First-principles data

According to BEEF-vdW, BiNaRb2 (P63/mmc) (keeping the K2NaBi lattice) has a B0 of 16 GPa. According to SevenNet-l3i5 (machine-learned potential), La2TiZnAs2O2 (P-4m2) has a B0 of 66 GPa. At the rev-vdW-DF2 level, InAlSe3 (R3m) shows a B0 of 35 GPa. According to WC, CsCl-type InLa (Pm-3m) has a B0 of 55 GPa. According to MACE-MPA-0 (machine-learned potential), Al3SbO7 (R3m) (keeping the Al3PO7 lattice) has a B0 of 169 GPa. According to PET-MAD-S 1.6 (machine-learned potential), In3AlGa2P3Sb3 (P31m) (on the lattice of In3AlGa2As3Sb3) has a B0 of 45 GPa. At the HSE06 level, GaCuPd2 (P4/mmm) shows a B0 of 158 GPa. At the PBEsol level, SrHF (P4/nmm) shows a B0 of 53 GPa. According to EAM (force field), FeCu7 (I4/mmm) has a B0 of 137 GPa. According to PET-OMAD-S (machine-learned potential), V2TiC2 (R-3m) has a B0 of 219 GPa. According to r2SCAN, Hg4STe3 (P3m1) has a B0 of 43 GPa. At the WC level, RuH3 (Pm-3m) shows a B0 of 243 GPa. At the HSE06 level, Zn4Sc3Si2 (P-62m) shows a B0 of 98 GPa. According to MACE-MPA-0+D3(BJ) (machine-learned potential), MgNaSbCl6 (P312) has a B0 of 24 GPa. According to PBEsol, Bi2PdBa (Cmcm) has a B0 of 55 GPa. At the MACE-MPA-0+D3(BJ) (machine-learned potential) level, Ag2SrSiS3Se (P1) shows a B0 of 52 GPa. According to MACE-MPA-0 (machine-learned potential), SnMg3SeTe3 (R3m) has a B0 of 42 GPa. At the PET-MAD-S 1.6 (machine-learned potential) level, Mo3NbTa2 (R-3m) (keeping the Hf2NbMo3 lattice) shows a B0 of 194 GPa. At the PBEsol level, CoMo (Pnma) shows a B0 of 279 GPa. At the PET-OMat-S (machine-learned potential) level, CrVP8 (C2) shows a B0 of 111 GPa. According to PET-OMAD-S (machine-learned potential), MoYN3 (Ama2) has a B0 of 131 GPa. At the PET-OMat-S (machine-learned potential) level, YCuS2 (P-4m2) (remark: doubtful: the cell is unstable against strain in DFT) shows a B0 of 59 GPa. According to r2SCAN, TiGe2O6 (P-31m) (on the lattice of ZrGe2O6) has a B0 of 165 GPa. According to PBEsol, Sr2CrNbO6 (C2/m) (spins ferromagnetic) has a B0 of 180 GPa.